## La3SbO7 (Cmcm), at 300 K
DFT (r2SCAN) results
κ_lat (a axis): 2.3 W/m·K
κL,b: 2.6 W/m·K
c-axis lattice thermal conductivity: 3.9 W/m·K

## Ca5ZnO6 (C2/m), holes
HSE06 + spin-orbit coupling results
Seebeck coefficient at 600 K and a carrier concentration of 1e+18 cm⁻³: 862 uV/K
Seebeck coefficient at 600 K and a carrier concentration of 1e+19 cm⁻³: 663 uV/K
Seebeck coefficient at 600 K and a carrier concentration of 1e+20 cm⁻³: 465 uV/K
Seebeck coefficient at 600 K and a carrier concentration of 1e+21 cm⁻³: 269 uV/K